At the r2SCAN+rVV10 level, Sc2ZnO4 (Fd-3m) shows a density of 4.42 g/cm³, an energy above competing phases of 41 meV/atom and a cohesive energy of 6.30 eV/atom.

At the r2SCAN+rVV10 level, tetragonal perovskite TaNaO3 shows a largest acousto-optic figure of merit for longitudinal sound of 0.72 10⁻¹⁵ s³/kg, a largest Brillouin figure n⁷p²/ρv of 56.4 10⁻⁹ m² s/kg, a change of the mean refractive index with pressure of -0.42 10⁻³ per GPa and a largest stress-optic coefficient of 6.22 per TPa.

At the r2SCAN, with independent particles level, In2AuLa5 (Pbam) shows a film's extinction coefficient k at 193 nm of 1.94, a film's refractive index n at 193 nm of 1.00 and a thickness for an optical density of 3 at 193 nm of 58 nm.

At the HSE06 level, Al3LuC3 (P6_3/mmc) shows an energy of formation of -0.41 eV per atom.